DFT results

| Crystal | Space group | Case | Functional | Remark | Result |
|---|---|---|---|---|---|
| trigonal Ni2Cu4Al9 | P-3m1 | at 20 GPa | MS-PBEl | - | computed band gap 0.00 eV |
| tetragonal CaCrRh2 | P4/mmm | at 9 GPa | SevenNet-l3i5 (machine-learned potential) | - | mean atomic volume 15.4 A^3/atom |
| orthorhombic Rb2Pt3S4 | Fmmm | -3% (001) biaxial strain | GGA-PBEsol | - | total energy per atom referenced to zero strain 13.38 meV/atom; average in-plane normal stress (+ tensile, − compressive) -2.853 GPa |
| tetragonal NaClF | I4/mmm | - | HSE06 hybrid DFT | - | a 3.370 Å; c 18.80 Å; density 2.408 g/cm^3; mean nearest-neighbor separation 2.189 Å |
| TaTiIr10 | Pmmm | -1% biaxial strain in the (001) plane | r2SCAN meta-GGA | - | mean atomic volume 14.4 A^3/atom |
| tetragonal ordered HfTa0.5Nb0.5Cr4 | P-4m2 | - | HSE06 hybrid DFT | - | mean atomic volume 13.9 A^3/atom |
| CsVF6 | F-43m | - | DFT-LDA | doubtful | CBM effective mass 7.18 mₑ |
| Nb2Ni2Zn3 | C2/m | +2% uniaxial strain along [010] | SevenNet-l3i5 (machine-learned potential) | - | mean atomic volume 14.4 A^3/atom |